1. AlNSeBr3 (P2_1/c, no. 14): r²SCAN+rVV10 Al 3p orbital occupancy per atom 1.0, centroid of the occupied Al 3p PDOS (E_VBM = 0) -2.64 eV, N 2p orbital occupancy per atom 3.8, centroid of the occupied N 2p PDOS (E_VBM = 0) -4.07 eV, Se 4p orbital occupancy per atom 3.0, centroid of the occupied Se 4p PDOS (E_VBM = 0) -3.53 eV
2. InMnCsTe3 (C2/c, no. 15): r²SCAN+rVV10 Cs 5p orbital occupancy per atom 6.0, centroid of the occupied Cs 5p PDOS (E_VBM = 0) -8.31 eV, Mn 3d orbital occupancy per atom 5.4, centroid of the occupied Mn 3d PDOS (E_VBM = 0) -2.60 eV, In 5s orbital occupancy per atom 1.1, centroid of the occupied In 5s PDOS (E_VBM = 0) -5.58 eV
3. Ce2Se3O9 (Pnma, no. 62): r²SCAN+U Ce 5d orbital occupancy per atom 1.0, centroid of the occupied Ce 5d PDOS (E_VBM = 0) -5.01 eV, Ce 4f orbital occupancy per atom 1.2, centroid of the occupied Ce 4f PDOS (E_VBM = 0) -0.23 eV, Se 4p orbital occupancy per atom 2.0, centroid of the occupied Se 4p PDOS (E_VBM = 0) -6.60 eV
4. PtY5Sb2 (Pnma, no. 62): r²SCAN+rVV10 Sb 5p orbital occupancy per atom 3.9, mean energy of the filled antimony 5p states measured from the Fermi level -3.18 eV
5. Ga12Zn5Cu2 (C2/m, no. 12): DFT-r2SCAN Ga 4p orbital occupancy per atom 2.3, mean energy of the filled gallium 4p states measured from the Fermi level -3.95 eV
6. Sn13Rh4Sm3 (Pm-3n, no. 223): DFT-r2SCAN Sm 5d orbital occupancy per atom 2.2, mean energy of the filled samarium 5d states measured from the Fermi level -2.82 eV, Rh 4d orbital occupancy per atom 8.5, mean energy of the filled rhodium 4d states measured from the Fermi level -3.00 eV, Sn 5s orbital occupancy per atom 1.5, mean energy of the filled tin 5s states measured from the Fermi level -7.41 eV
7. V4O5F7 (P1, no. 1): r²SCAN+U V 3d orbital occupancy per atom 2.8, centroid of the occupied V 3d PDOS (E_VBM = 0) -4.01 eV, O 2p orbital occupancy per atom 4.6, centroid of the occupied O 2p PDOS (E_VBM = 0) -3.81 eV, F 2p orbital occupancy per atom 5.6, centroid of the occupied F 2p PDOS (E_VBM = 0) -4.68 eV
8. Mo3Y2Ge4 (Pnma, no. 62): DFT-r2SCAN Ge 4p orbital occupancy per atom 2.8, mean energy of the filled germanium 4p states measured from the Fermi level -3.52 eV
9. Al3MnTi4 (P4/mmm, no. 123): DFT-r2SCAN Ti 3d orbital occupancy per atom 3.0, mean energy of the filled titanium 3d states measured from the Fermi level -1.79 eV, Mn 3d orbital occupancy per atom 6.0, mean energy of the filled manganese 3d states measured from the Fermi level -1.88 eV, Al 3p orbital occupancy per atom 2.4, mean energy of the filled aluminum 3p states measured from the Fermi level -3.08 eV
10. BaGeTeO6 (P-31c, no. 163): DFT-r2SCAN Te 5s orbital occupancy per atom 0.7, centroid of the occupied Te 5s PDOS (E_VBM = 0) -9.01 eV, Te 5p orbital occupancy per atom 1.3, centroid of the occupied Te 5p PDOS (E_VBM = 0) -4.64 eV, O 2p orbital occupancy per atom 5.1, centroid of the occupied O 2p PDOS (E_VBM = 0) -1.86 eV
11. C15H17CuN5O (P2_1, no. 4): r²SCAN+rVV10 N 2p orbital occupancy per atom 3.3, centroid of the occupied N 2p PDOS (E_VBM = 0) -5.10 eV, H 1s orbital occupancy per atom 0.7, centroid of the occupied H 1s PDOS (E_VBM = 0) -6.33 eV
12. C15H9NO6 (P-1, no. 2): r²SCAN+rVV10 N 2p orbital occupancy per atom 1.9, centroid of the occupied N 2p PDOS (E_VBM = 0) -8.48 eV
13. GaBa4ON3 (Pbca, no. 61): DFT-r2SCAN O 2p orbital occupancy per atom 5.3, centroid of the occupied O 2p PDOS (E_VBM = 0) -2.17 eV, N 2p orbital occupancy per atom 4.5, centroid of the occupied N 2p PDOS (E_VBM = 0) -1.31 eV
14. PaCeSi2O8 (I-4m2, no. 119): DFT-r2SCAN Ce 5d orbital occupancy per atom 1.2, centroid of the occupied Ce 5d PDOS (E_VBM = 0) -5.98 eV, Ce 4f orbital occupancy per atom 1.1, centroid of the occupied Ce 4f PDOS (E_VBM = 0) -1.02 eV, Pa 6d orbital occupancy per atom 1.5, centroid of the occupied Pa 6d PDOS (E_VBM = 0) -6.48 eV
15. Bi2BaF12 (P1, no. 1): r²SCAN+rVV10 Ba 5p orbital occupancy per atom 6.0, centroid of the occupied Ba 5p PDOS (E_VBM = 0) -8.44 eV, Bi 6s orbital occupancy per atom 0.9, centroid of the occupied Bi 6s PDOS (E_VBM = 0) -7.57 eV, Bi 6p orbital occupancy per atom 0.8, centroid of the occupied Bi 6p PDOS (E_VBM = 0) -3.18 eV
16. Y2MnNiGe4 (Amm2): DFT-r2SCAN Ge 4s orbital occupancy per atom 1.4, mean energy of the filled germanium 4s states measured from the Fermi level -9.22 eV, Ge 4p orbital occupancy per atom 3.0, mean energy of the filled germanium 4p states measured from the Fermi level -3.56 eV
17. CaAl2Sb2O7 (R32): DFT-r2SCAN Al 3p orbital occupancy per atom 0.7, centroid of the occupied Al 3p PDOS (E_VBM = 0) -3.66 eV, Sb 5s orbital occupancy per atom 1.4, centroid of the occupied Sb 5s PDOS (E_VBM = 0) -5.80 eV, Sb 5p orbital occupancy per atom 1.6, centroid of the occupied Sb 5p PDOS (E_VBM = 0) -3.22 eV
18. La4AsN2Te2 (C2/m, no. 12): r²SCAN+rVV10 Te 5p orbital occupancy per atom 4.6, centroid of the occupied Te 5p PDOS (E_VBM = 0) -1.75 eV
19. Sr2SeS (R3m, no. 160): r²SCAN+rVV10 Se 4p orbital occupancy per atom 5.5, centroid of the occupied Se 4p PDOS (E_VBM = 0) -0.97 eV, S 3p orbital occupancy per atom 5.5, centroid of the occupied S 3p PDOS (E_VBM = 0) -1.57 eV
20. Yb7Al5Ge8 (C2/m): DFT-r2SCAN Yb 5d orbital occupancy per atom 1.9, mean energy of the filled ytterbium 5d states measured from the Fermi level -3.69 eV, Yb 4f orbital occupancy per atom 13.7, mean energy of the filled ytterbium 4f states measured from the Fermi level -0.29 eV, Al 3p orbital occupancy per atom 1.9, mean energy of the filled aluminum 3p states measured from the Fermi level -4.04 eV
21. ScNi3 (R-3m): DFT-r2SCAN Sc 3d orbital occupancy per atom 1.9, mean energy of the filled scandium 3d states measured from the Fermi level -2.45 eV, Ni 3d orbital occupancy per atom 8.9, mean energy of the filled nickel 3d states measured from the Fermi level -2.13 eV
22. Ti6Bi7BaO24 (P1, no. 1): DFT-r2SCAN Ba 5p orbital occupancy per atom 5.9, centroid of the occupied Ba 5p PDOS (E_VBM = 0) -10.17 eV, Bi 6s orbital occupancy per atom 1.7, centroid of the occupied Bi 6s PDOS (E_VBM = 0) -8.29 eV, Bi 6p orbital occupancy per atom 1.3, centroid of the occupied Bi 6p PDOS (E_VBM = 0) -3.80 eV
23. ScLa3Na4Te8 (R-3m, no. 166): r²SCAN+rVV10 La 5d orbital occupancy per atom 1.9, La 4f orbital occupancy per atom 0.2, centroid of the occupied La 4f PDOS (E_VBM = 0) -0.86 eV, Sc 3d orbital occupancy per atom 1.6, centroid of the occupied Sc 3d PDOS (E_VBM = 0) -1.63 eV, Te 5s orbital occupancy per atom 1.8
24. IrPa3Cs2O12 (C2/m, no. 12): DFT-r2SCAN Cs 5p orbital occupancy per atom 6.0, centroid of the occupied Cs 5p PDOS (E_VBM = 0) -7.19 eV, Pa 6d orbital occupancy per atom 1.6, centroid of the occupied Pa 6d PDOS (E_VBM = 0) -3.07 eV, Pa 5f orbital occupancy per atom 1.5, centroid of the occupied Pa 5f PDOS (E_VBM = 0) -1.88 eV